Computed values

r²SCAN gives Cd_{Al} in Al3YN4 (space group Cm, monoclinic) (ordered alloy, Wyckoff position 2a, coordinated by 4 N at an average distance of 1.96 Å) a net atomic charge of Cd from Bader analysis, defect charge state -1 of 0.89 e.